crystal  space group  system  functional  result
AlCoPtNi  Pmmm, No. 47  uniaxial strain ∥ [001]: -2%  GGA-PBEsol  maximum distance from Al to its first-shell neighbors 2.595 Å; average transverse strain 0.774 %
YScAlN3  Cm, No. 8  uniaxial strain ∥ [010]: +2%  r2SCAN meta-GGA  maximum distance from Al to its first-shell neighbors 2.220 Å; average transverse strain -0.537 %
Al4O5  Cmcm, No. 63  under 5 GPa  GGA-PBEsol  maximum distance from Al to its first-shell neighbors 1.939 Å; ΔV/V0 -3.679 %
Ga3AlO6  Cm, No. 8  uniaxial strain ∥ [010]: -1%  GGA-PBEsol  maximum distance from Al to its first-shell neighbors 2.009 Å; average transverse strain 0.257 %
Nb3Mo3Al2  Pmm2, No. 25  -  r2SCAN meta-GGA  maximum distance from Al to its first-shell neighbors 2.851 Å
GaAl3  C2/m  +3% biaxial strain in the (001) plane  GGA-PBE  maximum distance from Al to its first-shell neighbors 3.024 Å; out-of-plane strain normal to (001) -2.379 %
Hf2CuAl3  Cm, No. 8  (001)-plane biaxial strain: -2%  GGA-PBEsol  maximum distance from Al to its first-shell neighbors 2.960 Å; out-of-plane strain normal to (001) 1.486 %
Ga3Al3N5P  Cm, No. 8  (001)-plane biaxial strain: +3%  GGA-PBEsol  maximum distance from Al to its first-shell neighbors 1.951 Å; out-of-plane strain normal to (001) -2.421 %
Sc6InAlN8  Pmmm  -1.5% uniaxial strain along [100]  GGA-PBE  maximum distance from Al to its first-shell neighbors 2.200 Å; average transverse strain 0.321 %
CuAl2O2S2  Imma, No. 74  uniaxial strain ∥ [010]: +1.5%  GGA-PBEsol  maximum distance from Al to its first-shell neighbors 1.955 Å; average transverse strain -0.251 %
TiCoIrAl  Pmmm  -  GGA-PBE  maximum distance from Al to its first-shell neighbors 2.868 Å
Ba3Al2Si2  Immm, No. 71  (001)-plane biaxial strain: -0.5%  r2SCAN meta-GGA  maximum distance from Al to its first-shell neighbors 2.609 Å; out-of-plane strain normal to (001) 0.332 %